First-principles data

| Compound | Symmetry | Case | Functional | Remark | G_ball/W [G₀/nm] | Ballistic conductance per unit cross-sectional area [×10¹⁵ S/m²] | Ballistic conductance per unit area normalised by its bulk value | Bulk-normalized conductivity (CRTA, same τ as bulk) |
|---|---|---|---|---|---|---|---|---|
| cubic AuAl2 | Fm-3m | suspended (110)-oriented film, 1.7 nm in thickness,, 8-layer slab at 300 K, current in the [001] direction | r2SCAN | not checked against measurements | 13.7 | 0.624 | 0.851 | 0.619 |